First-principles data

Formula; Symmetry; Functional; Result
Cu2MnSiTe4; I-42m, tetragonal; r²SCAN; formation energy per atom -0.23 eV/atom
AlSiCN; P3m1; diffusion Monte Carlo on cohesion (with LDA's fixed nodes); DMC atomization energy per atom 6.10 eV/atom